Computed values

With HSE06, we obtain for BaV3O8 (P2_1/m, monoclinic) a largest atomic moment of 0.68 μB, a magnetisation of 0.00 T and a lead of parallel spins over the best other order of -1 meV per magnetic atom.
With r2SCAN, we obtain for Co21Ge2B6 (Fm-3m, cubic) a largest atomic moment of 2.09 μB, a magnetisation of 1.03 T, a size of the spin polarisation at Fermi level of 47 % and a lead of parallel spins over the best other order of 26 meV per magnetic atom. Experimentally, it has a saturation moment per atom of 0.406 μB (Cr23C6 type).